{"compound": "In-site-doped InAs (F-43m) with 2.8×10²⁰ Hg atoms per cm³ (1.56% of that sublattice)", "system": "r2SCAN+rVV10 cell dimensions of the dopant-free crystal, periodic dopants in the neutral charge state, local point group -43m", "method": "r²SCAN", "remark": "not checked against measurements", "mean nearest-neighbor distance of Hg [Å]": 2.628, "displacement of Hg from the lattice site [Å]": 0.00, "mean nearest-neighbor distance of the replaced atom in the undoped host [Å]": 2.634}